DFT-HSE06 predicts that Ti on a lattice site in Si-I (charge -1, spin 1/2, about D2d symmetry, nucleus: Si with 3 Si at 2.33 to 2.34 Å and 1 Ti at 2.50 Å, 2.5 Å from the atom with the most spin, mean of 4 alike) (remark: sensitive to the k-mesh; the isotropic part lacks core polarization) has a Fermi-contact hyperfine coupling a for silicon-29 of 35.8 MHz and an axial spin-dipolar term b of the ²⁹Si A-tensor (A∥ = a_iso + 2b) of 1.52 MHz.